{"formula": "MnCoSi2", "sg": "P21, No. 4", "xc": "r2SCAN", "magnitude of CQ(Co) [MHz]": 15.1, "Co NQR frequency ν_NQR (highest line) [MHz]": 3.19}
{"formula": "BaPt2Ge", "sg": "Pnma, No. 62", "xc": "r2SCAN", "magnitude of CQ(Ge) [MHz]": 29.1, "Ge NQR frequency ν_NQR (highest line) [MHz]": 4.83}
{"formula": "Sr2CuSi2O7", "sg": "P-421m, No. 113", "xc": "r2SCAN", "magnitude of CQ(Cu) [MHz]": 103, "Cu NQR frequency ν_NQR (highest line) [MHz]": 51.7, "electric field gradient Vzz at Si [×10²¹ V/m²]": 3.56, "(Vxx − Vyy)/Vzz at the Si site": 0.69}
{"formula": "NbCo2Cu", "sg": "P4/mmm, No. 123", "xc": "r2SCAN", "magnitude of CQ(Co) [MHz]": 27.5, "Co NQR frequency ν_NQR (highest line) [MHz]": 5.89, "electric field gradient Vzz at Cu [×10²¹ V/m²]": -0.02}
{"formula": "MnSn2SbTe5", "sg": "Cmc21", "xc": "r²SCAN+rVV10", "magnitude of CQ(Sb) [MHz]": 182, "Sb NQR frequency ν_NQR (highest line) [MHz]": 54.7}
{"formula": "KAsS3", "sg": "P21", "xc": "r²SCAN+rVV10", "magnitude of CQ(As) [MHz]": 171, "As NQR frequency ν_NQR (highest line) [MHz]": 86.9}
{"formula": "MnInF5", "sg": "C2/c, No. 15", "xc": "r²SCAN+U", "magnitude of CQ(In) [MHz]": 178, "In NQR frequency ν_NQR (highest line) [MHz]": 29.4}
{"formula": "Hf2Cr2Si2C", "sg": "C2/m, No. 12", "xc": "r2SCAN", "magnitude of CQ(Cr) [MHz]": 14.4, "Cr NQR frequency ν_NQR (highest line) [MHz]": 8.09, "electric field gradient Vzz at Si [×10²¹ V/m²]": 2.81, "(Vxx − Vyy)/Vzz at the Si site": 0.33, "electric field gradient Vzz at C [×10²¹ V/m²]": -2.61, "(Vxx − Vyy)/Vzz at the C site": 0.35}
{"formula": "SrMg2Ni2", "sg": "I4/mmm, No. 139", "xc": "r2SCAN", "magnitude of CQ(Mg) [MHz]": 1.30, "Mg NQR frequency ν_NQR (highest line) [MHz]": 0.391, "electric field gradient Vzz at Ni [×10²¹ V/m²]": 1.54, "(Vxx − Vyy)/Vzz at the Ni site": 0.00, "magnitude of CQ(Ni) [MHz]": 6.05, "Ni NQR frequency ν_NQR (highest line) [MHz]": 3.02}
{"formula": "CsNaMgTe2", "sg": "C2/m, No. 12", "xc": "r²SCAN+rVV10", "magnitude of CQ(Na) [MHz]": 0.552, "Na NQR frequency ν_NQR (highest line) [MHz]": 0.284, "electric field gradient Vzz at Mg [×10²¹ V/m²]": 0.42, "(Vxx − Vyy)/Vzz at the Mg site": 0.16, "magnitude of CQ(Mg) [MHz]": 2.01, "Mg NQR frequency ν_NQR (highest line) [MHz]": 0.600}
{"formula": "C15H8BrNS2", "sg": "P-1, No. 2", "xc": "r²SCAN+rVV10", "magnitude of CQ(Br) [MHz]": 546, "Br NQR frequency ν_NQR (highest line) [MHz]": 273}
{"formula": "NbW2MoS8", "sg": "Pmm2, No. 25", "xc": "r²SCAN+rVV10", "magnitude of CQ(Mo) [MHz]": 3.97, "Mo NQR frequency ν_NQR (highest line) [MHz]": 1.19}
{"formula": "BaIn2HfF8", "sg": "P2/m, No. 10", "xc": "r2SCAN", "magnitude of CQ(In) [MHz]": 121, "In NQR frequency ν_NQR (highest line) [MHz]": 20.0, "electric field gradient Vzz at Hf [×10²¹ V/m²]": 32.2, "(Vxx − Vyy)/Vzz at the Hf site": 0.33, "magnitude of CQ(Hf) [MHz]": 2620, "Hf NQR frequency ν_NQR (highest line) [MHz]": 555}
{"formula": "K2CrCl5·H2O", "sg": "Pnma", "xc": "r²SCAN+U", "magnitude of CQ(Cr) [MHz]": 4.40, "Cr NQR frequency ν_NQR (highest line) [MHz]": 2.45, "electric field gradient Vzz at O [×10²¹ V/m²]": -15.0, "(Vxx − Vyy)/Vzz at the O site": 0.55, "magnitude of CQ(O) [MHz]": 9.26, "O NQR frequency ν_NQR (highest line) [MHz]": 2.64}
{"formula": "CaRuB", "sg": "P-6m2, No. 187", "xc": "r2SCAN", "magnitude of CQ(Ru) [MHz]": 69.2, "Ru NQR frequency ν_NQR (highest line) [MHz]": 20.8, "electric field gradient Vzz at B [×10²¹ V/m²]": 1.64, "(Vxx − Vyy)/Vzz at the B site": 0.00, "magnitude of CQ(B) [MHz]": 1.61, "B NQR frequency ν_NQR (highest line) [MHz]": 0.804}
{"formula": "C19H13ClO", "sg": "Pc, No. 7", "xc": "r²SCAN+rVV10", "magnitude of CQ(Cl) [MHz]": 67.1, "Cl NQR frequency ν_NQR (highest line) [MHz]": 33.6}
{"formula": "NaLaZnTe3", "sg": "Cmcm, No. 63", "xc": "r²SCAN+rVV10", "magnitude of CQ(La) [MHz]": 28.5, "La NQR frequency ν_NQR (highest line) [MHz]": 6.10, "electric field gradient Vzz at Zn [×10²¹ V/m²]": -2.65, "(Vxx − Vyy)/Vzz at the Zn site": 0.55, "magnitude of CQ(Zn) [MHz]": 7.82, "Zn NQR frequency ν_NQR (highest line) [MHz]": 2.23}
{"formula": "MnIn2CrO6", "sg": "P1, No. 1", "xc": "r²SCAN+U", "magnitude of CQ(Cr) [MHz]": 10.9, "Cr NQR frequency ν_NQR (highest line) [MHz]": 5.47}
{"formula": "Ni2Pt6Ge", "sg": "C2/m, No. 12", "xc": "r2SCAN", "magnitude of CQ(Ge) [MHz]": 38.9, "Ge NQR frequency ν_NQR (highest line) [MHz]": 6.14}
{"formula": "TaO(AsO4)", "sg": "Pnma", "xc": "r2SCAN", "magnitude of CQ(As) [MHz]": 10.8, "As NQR frequency ν_NQR (highest line) [MHz]": 5.80}
{"formula": "ScPd6Bi", "sg": "P4/mmm", "xc": "r2SCAN", "magnitude of CQ(Bi) [MHz]": 78.3, "Bi NQR frequency ν_NQR (highest line) [MHz]": 13.0}
{"formula": "Cr2ZrTe4", "sg": "C2/m, No. 12", "xc": "r²SCAN+rVV10", "magnitude of CQ(Zr) [MHz]": 10.6, "Zr NQR frequency ν_NQR (highest line) [MHz]": 3.16}
{"formula": "C8H16N2O12Se2V2", "sg": "P-1, No. 2", "xc": "r²SCAN+rVV10", "magnitude of CQ(V) [MHz]": 4.65, "V NQR frequency ν_NQR (highest line) [MHz]": 0.995, "electric field gradient Vzz at Se [×10²¹ V/m²]": -34.3, "(Vxx − Vyy)/Vzz at the Se site": 0.09}
{"formula": "LaCo4Ga8", "sg": "I4/mmm, No. 139", "xc": "r2SCAN", "magnitude of CQ(Co) [MHz]": 14.8, "Co NQR frequency ν_NQR (highest line) [MHz]": 3.11}
{"formula": "La5RuBi2", "sg": "Pnma, No. 62", "xc": "r²SCAN+rVV10", "magnitude of CQ(Bi) [MHz]": 127, "Bi NQR frequency ν_NQR (highest line) [MHz]": 20.8}
{"formula": "K3Sc2InO6", "sg": "C2/m, No. 12", "xc": "r2SCAN", "magnitude of CQ(In) [MHz]": 115, "In NQR frequency ν_NQR (highest line) [MHz]": 19.2}
{"formula": "KHf2Te4", "sg": "C2/m, No. 12", "xc": "r²SCAN+rVV10", "magnitude of CQ(Hf) [MHz]": 815, "Hf NQR frequency ν_NQR (highest line) [MHz]": 174}
{"formula": "RbKTe2", "sg": "P-62m", "xc": "r²SCAN+rVV10", "magnitude of CQ(K) [MHz]": 0.041, "K NQR frequency ν_NQR (highest line) [MHz]": 0.022}
{"formula": "LaAg3Zn", "sg": "I4mm, No. 107", "xc": "r2SCAN", "magnitude of CQ(Zn) [MHz]": 6.40, "Zn NQR frequency ν_NQR (highest line) [MHz]": 1.92}
{"formula": "PdAu4Zn", "sg": "C2/m, No. 12", "xc": "r2SCAN", "magnitude of CQ(Zn) [MHz]": 1.23, "Zn NQR frequency ν_NQR (highest line) [MHz]": 0.339}
{"formula": "TiNiSi-type MnNiGe", "xc": "r2SCAN", "magnitude of CQ(Ni) [MHz]": 3.01, "Ni NQR frequency ν_NQR (highest line) [MHz]": 1.69, "electric field gradient Vzz at Ge [×10²¹ V/m²]": 2.16, "(Vxx − Vyy)/Vzz at the Ge site": 0.25, "magnitude of CQ(Ge) [MHz]": 10.2, "Ge NQR frequency ν_NQR (highest line) [MHz]": 1.69}
{"formula": "RbLiHg2Br6", "sg": "P1, No. 1", "xc": "r²SCAN+rVV10", "magnitude of CQ(Li) [MHz]": 0.066, "Li NQR frequency ν_NQR (highest line) [MHz]": 0.034}